When CCH2CH2C* → CCH2CHC* + H* on Ru(0001) is calculated with RPBE//rev-vdW-DF2 (remark: not checked against measurements), the reaction energy with each species adsorbed separately is -0.03 eV. We ran optB88-vdW//rev-vdW-DF2 on F atom transfer from adsorbed SiH3F to the Si-terminated CoSi2(111) surface, leaving SiH3* (remark: not checked against measurements) and found that its reaction energy with each species adsorbed separately is -0.51 eV. When the reaction HCN* → CH* + N* on Cu(111) is calculated with optB88-vdW//rev-vdW-DF2 (remark: not checked against measurements), the reaction energy with each species adsorbed separately is 1.82 eV. When the reaction MoF6 → MoF5* + F* at a full inhibitor layer of acetylacetone (enol) (bound by Hacac → C5H7O2* + ½ H2; 3.4 per nm²) on clean (100)-oriented TiN surface (cell footprint 1.78 nm²) is calculated with r²SCAN+rVV10 (remark: not checked against measurements; a product has no bond to the surface, and might desorb; its electronic state is in doubt), the energy of the adsorbed products relative to the separated reactants is -2.69 eV. When scission of CH3OH* into CH2OH* and H* on γ-TiAl(110) terminated by Al is calculated with rev-vdW-DF2 (remark: not checked against measurements), the reaction energy with each species adsorbed separately is 0.06 eV. We ran ωB97M-V//r²SCAN+rVV10 on the reaction Mo(CO)6 → Mo(CO)5* + CO on amorphous Si3N4 with 4.3 F and 4.3 NH per nm² (1.16 nm² cell) (remark: not checked against measurements; its edge-sharing tetrahedra may be unusually reactive; one patch of a glass that a learned potential made; the slab has a lower form) and found that its energy of the adsorbed products relative to the separated reactants is -0.14 eV, its reaction energy including product desorption, relative to the separated reactants is 0.11 eV and its gaseous product desorption energy is 0.25 eV. We ran r²SCAN+rVV10//rev-vdW-DF2 on the surface reaction Al(CH3)2Cl_ads → Al(CH3)Cl_ads + CH3_ads at the Al/Sc-terminated (111) surface of Al3Sc (remark: this method puts whole depositions too far uphill) and found that its reaction energy with each species adsorbed separately is -0.20 eV. We ran RPBE//r²SCAN+rVV10 on the reaction H(g) + H* → H2(g) (abstraction by a radical) at a surface Si atom at a step's edge on vicinal 4H-SiC(000-1) surface with bilayer steps and H termination (cell cross-section 2.62 nm² parallel to the surface) (remark: not checked against measurements) and found that its E_rxn (separated products vs. separated reactants) is -0.89 eV. We ran r²SCAN+rVV10//rev-vdW-DF2 on BCl* + * → B* + Cl* on Mo(110), with * a surface site (remark: not checked against measurements) and found that its reaction energy with each species adsorbed separately is -0.87 eV. When SiClF(ads) → SiCl(ads) + F(ads) on Si-terminated RhSi(011) (MnP type, axes b < a < c) is calculated with RPBE//rev-vdW-DF2 (remark: not checked against measurements), the reaction energy with each species adsorbed separately is -0.19 eV. We ran rev-vdW-DF2 on the reaction NH3* + I* → NH2* + HI* on Co/Si-terminated CoSi(100) (remark: not checked against measurements) and found that its reaction energy with each species adsorbed separately is 1.10 eV. We ran optB88-vdW//rev-vdW-DF2 on the elementary step SiF2I* → SiF2* + I* on the Si-terminated (011) surface of PtSi (axes b < a < c) (remark: not checked against measurements) and found that its reaction energy with each species adsorbed separately is -0.40 eV. When the reaction CH2N(CH2)CHCH* → CH2NCH2* + C2H2* on Ni-terminated δ-Ni2Si(100) (axes b < a < c) is calculated with optB88-vdW//rev-vdW-DF2 (remark: not checked against measurements), the reaction energy with each species adsorbed separately is 0.05 eV. We ran optB88-vdW//rev-vdW-DF2 on the reaction C2H5* → C2H4* + H* on Al-terminated RuAl(100) (remark: not checked against measurements) and found that its reaction energy with each species adsorbed separately is 0.39 eV. We ran r²SCAN+rVV10//rev-vdW-DF2 on CH3C(O)NC* dissociation into CH3CO* and CN* on Ir(111) (remark: not checked against measurements) and found that its reaction energy with each species adsorbed separately is 0.21 eV. We ran optB88-vdW//rev-vdW-DF2 on the NiSi(010) surface step CH3CHC(ad) → CH2CHC(ad) + H(ad) (Ni/Si-terminated, cell edges b < a < c) (remark: not checked against measurements) and found that its reaction energy with each species adsorbed separately is -0.21 eV.